When Ru in an interstitial position in InAl3P4 (space group #215) (atomically ordered alloy) is calculated with DD-RSH-CAM, the nearest-neighbour distance d_NN of Ru (neighbour: Al), charge +2 is 2.55 Å, the nearest-neighbour distance d_NN of Ru (neighbour: Al), charge +1 is 2.51 Å, the nearest-neighbour distance d_NN of Ru (neighbour: Al), charge 0 is 2.47 Å and the nearest-neighbour distance d_NN of Ru (neighbour: P), charge -2 is 2.54 Å.